First-principles data

With HSE06 hybrid DFT, we obtain for BaLaCl5 (barium lanthanum chloride) (C2/c, no. 15) a calculated least direct gap of 5.63 eV and a calculated band gap with spin-orbit coupling of 5.43 eV.
With r2SCAN meta-GGA, we obtain for RbTlAs2O6 (C2/c, no. 15) a volume of 18 Å³/atom.